Calculated properties

When the cobalt nickel cadmium antimonide CoNiCd2Sb8 in P-1, No. 2 is calculated with TPSS (remark: doubtful: it includes the strain energy of another functional's geometry), the energy of mixing ΔE_mix (reference states: NiCdSb4 and CoCdSb4, both in space group P21/c) is -0.128 meV per atom.